First-principles data

With r2SCAN+rVV10 and r2SCAN, we obtain for ordered InSe0.25S0.75 (Pmn21) an electron Fröhlich coupling constant of 1.15, a conduction-band polaron binding energy of 28 meV, a m*_pol (electron) of 0.55 m_e and a mean longitudinal optical phonon energy of 23 meV. Calculations on CsHgBr3 (P3121) with r2SCAN + SOC yield an intrinsic Seebeck coefficient at 900 K of -698 μV/K. With r2SCAN + SOC, we obtain for electrons as charge carriers in cubic Na3PSe4 (I-43m) a S at carrier concentration 1e+18 cm⁻³ and T = 900 K of -558 μV/K, a S at carrier concentration 1e+19 cm⁻³ and T = 900 K of -361 μV/K and a S at carrier concentration 1e+20 cm⁻³ and T = 900 K of -176 μV/K. With r2SCAN+U, we obtain for Sr2MnO3F (P4/nmm) (300 K) a phonon frequency below which 50% of the heat is carried for a grain size of 100 nm of 99 cm⁻¹ and a phonon frequency below which 90% of the heat is carried for a grain size of 100 nm of 378 cm⁻¹. Calculations on Sr4NF5 (Immm) with HSE06 yield a clamped-ion dielectric permittivity ε(∞) of 2.72, a refractive index n of 1.65, an optical anisotropy Δn of 0.092, an optical reflectivity at photon energies below Eg of 0.060 and an electronic dipole polarizability of 15.9 Å³ per formula unit. Calculations on DyTaO4 (C2/c) (at 300 K) with r²SCAN yield a phonon thermal conductivity along the a axis of 6.8 W m⁻¹ K⁻¹, a lattice thermal conductivity along [010] of 4.4 W m⁻¹ K⁻¹ and a κL,c of 6.6 W m⁻¹ K⁻¹. With r2SCAN + SOC, we obtain for electrons as charge carriers in vacancy-ordered double perovskite Cs2PtBr6 a S at carrier concentration 1e+18 cm⁻³ and T = 300 K of -516 μV/K, a S at carrier concentration 1e+19 cm⁻³ and T = 300 K of -320 μV/K, a S at carrier concentration 1e+20 cm⁻³ and T = 300 K of -141 μV/K and a S at carrier concentration 1e+21 cm⁻³ and T = 300 K of -36 μV/K. Calculations on Sr 3d in orthorhombic perovskite SrNbO3 (reference: strontium, in space group 225) with r²SCAN yield a BE relative to EF of 134.89 eV, a core-electron binding energy shift (ΔCEBE) of 0.69 eV, an initial-state core-level shift of -0.25 eV and a screening contribution to ΔEB of 0.94 eV.